Simulation summary

Q: What does HSE06 give for a (0 1 1)-oriented surface of C₁₀H₁₂FeN₆O₂PdS₄ (P1̄) (C termination above H, from the bulk band edges)?
A: The ionization potential (IP) is 5.40 eV.

Q: What does HSE06 give for a (1 0 0)-oriented surface of Mo₂ZnO₄ (Fd3̄m) (Zn termination above Mo₂O₄, from the bulk band edges)?
A: The ionization potential (IP) is 4.76 eV.